Simulation summary

When an O atom (bonded to C and Ti, and to Al of the surface; one of 2 alike) of intact adsorbed Ti(OMe)4 on pristine RuAl(110) (areal coverage of 1.00 per square nanometer) is calculated with r2SCAN+rVV10, the length of the O–C bond is 1.42 angstrom, the length of the O–Ti bond is 2.07 angstrom, the interatomic distance of the O-Al bond (adsorbate to substrate) is 1.87 angstrom and the height h above the top non-H atom of the adsorbate-free slab is 2.0 angstrom.
When an O atom (in C5O5W; bonded to C; O-C 1.15 Å; one of 3 alike) of reacted W(CO)6 (split into C5O5W (on Mo and O) and CO (on Mo)) on Mo(110)-(2×1)-O (θ = 1/2, 3-fold hollow sites) (areal coverage of 0.89 per square nanometer) is calculated with RPBE ΔSCF on r2SCAN+rVV10 geometries (remark: its lab check passed, but had no case like this; other products may be lower), the E_B(O 1s) (E_F = 0, calibrated to one experimental line) is 532.43 eV.
When the etch reaction CoO(s) + 2 HCOOH(g) → Co(HCOO)2(g) + H2O(g) of CoO in its bulk form (Fm-3m) is calculated with r2SCAN+rVV10, the overall energy of reaction per atom etched is 1.12 eV.
We ran transition-state theory on optB88-vdW//r2SCAN+rVV10 on the reaction Hf(NMe2)4 → C8H23HfN4* + H* (by C-H scission; Hf(NMe2)4 = tetrakis(dimethylamido)hafnium) at a full inhibitor layer of methanethiol (bound by MeSH → CH3S* + ½ H2; 8.1 per nm²) on bare W(110) (1.48 nm² cell, gas at 10 Pa) (remark: not checked against measurements; with estimated vibrations) and found that its activation energy of the reaction from the adsorbed state, from the local Arrhenius slope at 250 °C is 3.58 eV, its log10 k_fwd (k_fwd in s⁻¹, adsorbed reactant) at 250 °C is -26.0 and its log10 of the fraction of impinging molecules that react at 250 °C is -37.1.
We ran a mean-field microkinetic model on rev-vdW-DF2 (worse than guessing on published processes) on thermal ALD of NiSi2 on Si-terminated NiSi2(111) from Ni(dmap)2, then Si3H8 (doses: 10 Pa for 2 s then 100 Pa for 10 s, with 5 s purges, dmap: 1-dimethylamino-2-propoxide) (remark: this model missed its lab check; growth from the precursor alone may be false; the model has no sink for the precursor's carbon, so any that stays limits growth; saturation is unsure, as dense layers rebuild the surface; no growth of NiSi2, with solid SiO2 favoured; that may be false, as this functional puts deposition too far uphill) and found that its net Ni loading per cycle at T = 200 °C is 0.00 atoms/nm², its net Si loading per cycle at T = 200 °C is 0.00 atoms/nm², its net Ni loading per cycle at T = 300 °C is 0.00 atoms/nm², its net Si loading per cycle at T = 300 °C is 0.00 atoms/nm², its net Ni loading per cycle at T = 400 °C is 0.00 atoms/nm² and its net Si loading per cycle at T = 400 °C is 0.00 atoms/nm².
When a C atom (in C7H9Ru; bonded to 3 C and Ru) of the adsorbed product of the step O-H* + Ru(EtCp)(dmpd) → O-Ru(EtCp)* + Hdmpd (dmpd = 2,4-dimethylpentadienyl) on surface-hydroxylated m-HfO₂(-111) (2.3 OH_t and 2.3 OH_br per nm²) (areal coverage of 0.76 per square nanometer) is calculated with r2SCAN+rVV10 (remark: the product may have lower forms), the C-C bond length (min) is 1.43 angstrom, the d_max(C–C) is 1.50 angstrom, the length of the C–Ru bond is 2.14 angstrom and the height h above the top non-H atom of the adsorbate-free slab is 2.3 angstrom.
We ran RPBE//rev-vdW-DF2 on the reaction Ru(dmbd)(CO)3* → Ru(CH3C(CH2)C(CH2)CH2)(CO)3* + H* on Ru(10-15) (dmbd: 2,3-dimethylbutadiene) (remark: this method puts whole depositions too far uphill) and found that its ΔE_rxn (species adsorbed separately) is -0.30 eV.
We ran ωB97M-V/C-PCM//B3LYP-D4 on the rupture of the Zr–O linkage of Zr(OH)₃–OSi(OH)₃ (a molecular model of zirconium silicate) on reaction with H₃PO₄ in water (explicit solvation by 3 further H2O, 1 mol dm⁻³ etchant, mechanism in which the metal first coordinates the new ligand) (remark: this method missed its lab check; includes the metal's uptake of water; the metal may hold too few waters; forms with a further bridge, which can be much lower, were left out) and found that its free energy of the pre-reaction complex with respect to the isolated reactants at 25 °C is -82.9 kJ/mol, its Gibbs free energy of the first transition state (Zr-O bond formation) relative to the separated reactants at 25 °C is -26.5 kJ/mol, its free energy of intermediate 1 (bond not yet cleaved, new ligand other than water bound to the metal) at 25 °C with respect to the separated reactants is -93.9 kJ/mol, its G(INT2) − G(separated reactants) at 25 °C (bond intact, new non-aqua ligand on the metal) is -59.4 kJ/mol, its Gibbs free energy change from the isolated reactants to transition state 3 (zirconium–oxygen bond scission) at 25 °C is -53.6 kJ/mol and its ΔG of the product complex vs. separated reactants (25 °C) is -62.1 kJ/mol.
When thorium at the coincidence-lattice interface of iridium (111) with the titanium-terminated (111) face of TiN (Γ = 1/1.02 atoms/nm², 16:13 interface supercell, twisted by 13.9°, TiN lattice strained 0.8% and 0.8%) is calculated with r2SCAN (remark: this method missed its lab check; an idealized interface, with no sites tried inside the TiN; the conductor would break within itself first), the Rice-Wang strengthening energy per solute atom (positive = strengthening, negative = embrittling), solute remaining on the TiN surface is 0.11 eV and the segregation-induced change in W_sep per unit area (solute staying on the TiN fracture surface) is 0.02 J/m^2.
We ran HISS on a-HfO₂/a-In₂O₃ interface with a nearby oxygen vacancy (a-In₂O₃ side, 1.3 Å from interface 1, local coordination 1 Hf + 3 In) (remark: one site in one model; shallow levels aren't counted; a nearby site is lower; a lower state of another sort isn't counted; a lower structure may be missing) and found that its q for E_VBM ≤ E_F ≤ E_CBM in a-In₂O₃ is 2 e.
We ran HSE06-D3(BJ)//r2SCAN+rVV10 on the reaction [CHO2]* + HfCp(NMe2)3 → NMe2* + [CHO2]Hf(C5H5)(NMe2)2 (HfCp(NMe2)3 = (cyclopentadienyl)tris(dimethylamido)hafnium) at a full inhibitor layer of HCOOH (bound by HCOOH + OH* → CHO2* + H2O; 4.1 per nm²) on OH-terminated amorphous SiO₂ (4.1 OH nm⁻²) (lateral cell area: 1.45 nm²) (remark: not checked against measurements; one patch of a glass that a learned potential made; the slab has a lower form) and found that its apparent barrier (transition state vs. separated reactants) is 0.99 eV, its surface reaction barrier starting from the adsorbed state is 1.68 eV, its ΔE_r for forming the adsorbed products from the non-interacting reactants is -0.11 eV and its ΔE_r for non-interacting reactants going to non-interacting products is -0.63 eV.
When HCl-mediated In–N bond scission in the InN model cluster In(OH)₂(H₂O)-NHIn(OH)₂(H₂O) in water (route starting with metal binding of the new group, in 1 M pre-associated etchant with 3 extra explicit solvent waters) is calculated with r2SCAN-D4/SMD//B3LYP-D4 (remark: this method missed its lab check; includes the metal's uptake of water; the metal may hold too few waters; forms with a further bridge, which can be much lower, were left out), the free energy of the pre-reaction complex with respect to the isolated reactants at 25 °C is -85.4 kJ/mol, the intermediate free energy referenced to the free reactants (bond not yet broken, entering group other than water bonded to the metal, 25 °C) is -100.7 kJ/mol, the Gibbs free energy of TS2 (In–N bond cleavage) relative to the separated reactants at 25 °C is -44.2 kJ/mol and the ΔG of the product complex vs. separated reactants (25 °C) is -97.6 kJ/mol.
We ran r2SCAN+rVV10//rev-vdW-DF2 on the elementary step CH₃CHCH₂* → CH₂CHCH₂* + H* on CO-covered Rh(111) with 9.9 preadsorbed CO per nm² (simulation cell of 1.01 nm² in the surface plane) (remark: the same calculation in rev-vdW-DF2 missed its lab check on clean surfaces' barriers; any barrier to entering the layer is left out; the slab's lower magnetic state isn't used) and found that its E_a,app (from the gas-phase reactant) is -0.49 eV.
When aqueous [PtCl(OH)4(H2O)]⁻ (octahedral, singlet) is calculated with B3LYP-D4/C-PCM with 12 explicit outer waters, the average Pt–Cl bond length is 2.353 angstrom, the mean bond length ⟨Pt–OH⟩ is 2.016 angstrom, the average Pt–O_w bond distance is 2.088 angstrom, the number of H-bonds donated to outer-shell waters is 4 and the hydrogen-bond number N_HB (donor: outer waters, acceptor: solute) is 9.
When an O atom (bonded to 1 In, 2 Ga and 1 Zn; 3.96 Å from the defect) at interstitial H (charge -1; as a hydroxyl; nearest metals Zn at 2.3 Å, Zn at 2.4 Å, In at 2.7 Å, In at 2.7 Å and In at 3.1 Å) in amorphous phase of In-Ga-Zn-O with 5:1:6 cation stoichiometry is calculated with LAK on r2SCAN geometries (remark: such values missed their lab check; a learned potential made the glass; metals trap two of the electrons, and in HSE06 such forms are almost never as stable as charge +1; includes a lasting rearrangement of the glass), the ¹⁷O NMR quadrupolar coupling parameter C_Q is -2.51 MHz.
When the etch step F2(g) → 2 F (together on the site's own Si), with the surface's Ge-Si and Si-H parted (the first reaction of F2 near the Si-Ge dimer bond of (*Ge)2(*GeH)SiH) on H-terminated Si₀.₅Ge₀.₅(100)-(2×1) surface with one H per dimer atom (four-coordinate germanium site, initial bond distances 1.54 Å to hydrogen and 2.40, 2.41 and 2.44 Å to silicon, 1.22 nm² cell) is calculated with r2SCAN+rVV10 (remark: one random arrangement of the alloy; other bonds change too), the zero-point energy correction to the reaction energy, from separated reactants to product is 0.06 eV.
We ran r2SCAN+rVV10//rev-vdW-DF2 on AlH(CH3)2 adsorbed on Al/Ni-terminated NiAl(110) precovered with 12.8 Al per nm² (0.94 nm² cell) (remark: the same calculation in rev-vdW-DF2 missed its lab check on clean surfaces) and found that its E_ad (negative = bound) is -1.48 eV and its adsorption energy penalty vs. the clean surface (positive = weaker binding) is 0.60 eV.
When gas-phase silyl group transfer between MoO₂I₂ and SiH₄ producing MoO₂(SiH₃)I and HI is calculated with transition-state theory with Eckart tunneling on ωB97M-V//ωB97X-D3(BJ) (remark: not checked against measurements), the log10 rate constant (cm3 molecule-1 s-1, 100 °C, high-P limit) is -35.0, the log10 rate constant (cm3 molecule-1 s-1, 200 °C, high-P limit) is -30.2, the log10 rate constant (cm3 molecule-1 s-1, 300 °C, high-P limit) is -27.1 and the log10 rate constant (cm3 molecule-1 s-1, 400 °C, high-P limit) is -24.9.
We ran ωB97M-V//ωB97X-D3(BJ) on the gas-phase dissociation Ir(CO)(N2)⁺ → Ir(N2) + CO⁺ (remark: not checked against measurements) and found that its ΔE of dissociation at 0 K is 8.82 eV.
When gaseous MoS2⁻ (quartet, anion of: molybdenum disulfide) is calculated with B2GP-PLYP-D3(BJ)//ωB97X-D3(BJ) (remark: the doublet is spin-contaminated, so the true gap may differ much), the electronic energy of the S = 1/2 state relative to the S = 3/2 state is 0.50 eV.
We ran PBEsol on TaNi₂Te₂ (Pnma, No. 62) (after r2SCAN structural relaxation, unit cell with b < a < c) (remark: without dispersion, so weakly bound layers or chains may lie too far apart) and found that its Sharvin conductance per unit area through the (111) plane is 0.406 ×10¹⁵ S/m².
We ran HSE06 on Cr on In's site in bixbyite In2O3 (Ia-3) (charge +1, spin 1, on the In site with 6 O at a mean 2.19 Å, about C2 symmetry, nucleus: In with 6 O at 2.11 to 2.26 Å, 3.83 Å from the atom with the most spin, mean of 2 alike) (remark: the isotropic part lacks core polarization) and found that its smallest-magnitude principal component of the indium-115 hyperfine interaction is 13.7 MHz, its A(¹¹⁵In) principal value (second largest in magnitude) is 14.9 MHz and its largest-magnitude principal component of the indium-115 hyperfine interaction is 15.6 MHz.
We ran HSE06-D3//r2SCAN+rVV10 on AlMe3 adsorbed on GaN(0001), with three Cl for every four top Ga atoms (not dissociated, surface concentration 0.95E14 cm-2) (remark: not checked against measurements; the slab has an unscreened polarization field; counts from the monomer, though the vapour can be largely dimers; at best metastable, as a reacted form is lower in r2SCAN+rVV10; a bond of the surface opens) and found that its energy of adsorption, negative when adsorption is favorable is -1.10 eV.
We ran r2SCAN-D4/SMD//B3LYP-D4 on the aqueous Ge–O bond-breaking reaction between H2O and GeF₃-OSiH₃ (a molecular model of the oxide of SiGe) (3 additional explicit water molecules, pure water, associative mechanism) (remark: this method missed its lab check) and found that its TS4 Gibbs energy ΔG referenced to the separate reactants at 25 °C (Ge–O bond rupture) is -12.7 kJ/mol and its ΔG of the product complex vs. separated reactants (25 °C) is -36.5 kJ/mol.
We ran B2GP-PLYP-D3(BJ)//ωB97X-D3(BJ) on gaseous TiMeCl2 (name: dichloro(methyl)titanium) (remark: not checked against measurements) and found that its vertical ionization potential is 8.53 eV, its adiabatic IP is 8.15 eV, its EA_v is 1.07 eV, its adiabatic electron affinity is 1.47 eV and its negative-ion vertical detachment energy is 1.88 eV.
We ran a collision-limit estimate on ωB97M-V//PBE0-D3(BJ) on the gas-phase reaction MoCl4 → MoCl3 + Cl (remark: not checked against measurements) and found that its maximum possible log10 k∞ at 200 °C, k∞ in s⁻¹ is -18.4, its maximum possible log10 k∞ at 300 °C, k∞ in s⁻¹ is -12.2 and its maximum possible log10 k∞ at 400 °C, k∞ in s⁻¹ is -7.9.
We ran ωB97M-V//ωB97X-D3(BJ) on removal of one neutral bromine atom from WCl₄Br⁺ in vacuum to leave WCl₄⁺ (remark: not checked against measurements) and found that its ΔE of dissociation at 0 K is 1.43 eV.
We ran HSE06 on r2SCAN geometries on a Ga atom (neighbours O at 1.82, 1.83, 1.84 and 1.85 Å; nearest metal Ga at 2.99 Å; 3.81 Å from the defect) at interstitial H (charge +1; as a hydroxyl; nearest metals Zn at 2.3 Å, Zn at 2.6 Å, Zn at 2.6 Å, In at 2.7 Å and In at 2.8 Å) in amorphous phase of In-Ga-Zn-O with 1:1:2 cation stoichiometry (remark: such values missed their lab check; a learned potential made the glass) and found that its C_Q (e²qQ/h) of ⁷¹Ga is 7.2 MHz and its electric field gradient asymmetry parameter is 0.72.
When H_i defect in amorphous In-Ga-Zn oxide, cation ratio In:Ga:Zn = 2:2:1 is calculated with HSE06 (relaxed in HSE06) (remark: a learned potential made the glass; probably too shallow; leaves out levels buried in the valence band), the site-to-site spread (SD) of the occupied H Kohn-Sham eigenvalue, charge state -1 is 0.29 eV.
We ran ωB97M-V/C-PCM//B3LYP-D4 on the aqueous cleavage of the Si-N bond of Si(NHSiH3)(OH)2-NHSiH3 (a cluster model of silicon nitride) by water (helped by H3PO4) (3 further explicit waters, etchant at 1 mol/L, associative path) (remark: this method missed its lab check; ωB97M-V's Si-N barriers are far below those from measured etch rates) and found that its Gibbs free energy barrier at 25 °C (largest rise from the reactants or any preceding minimum, including off-path minima) is 55.9 kJ/mol and its log10 of the Eyring rate constant per bond (s⁻¹) at 25 °C and 1 M etchant is 3.0.
We ran r2SCAN+rVV10 on GaCl₃ on the bare iridium (111) surface (coverage 0.98 per nm², reacted: split into GaCl2 (on Ir) and Cl (on Ir), 1 Ga-Cl bond opened) (remark: this method missed its lab check; counts from the monomer, though the vapour can be largely dimers; other products may be lower) and found that its energy of reactive adsorption from the gas phase, negative for exothermic adsorption is -2.72 eV.
We ran r2SCAN on a Ga atom (bonded to 4 O; 3.75 Å from the defect) at interstitial H (charge -1; as a hydroxyl; nearest metals Zn at 2.4 Å, Zn at 2.5 Å, Zn at 2.6 Å, Zn at 2.8 Å and Ga at 2.8 Å) in amorphous Ga-Zn oxide (Ga:Zn = 2:1) (remark: not checked against measurements; a learned potential made the glass; metals trap two of the electrons, and in HSE06 such forms are almost never as stable as charge +1; includes a lasting rearrangement of the glass; without the cell's charged background, about 0.2 eV higher per unit of positive charge; with the core hole its sign may differ) and found that its initial-state ΔBE(Ga 1s) vs. the Ga mean in the defect-free film is 0.09 eV and its initial-state ΔBE(Ga 1s) vs. the same atom without the defect is 0.06 eV.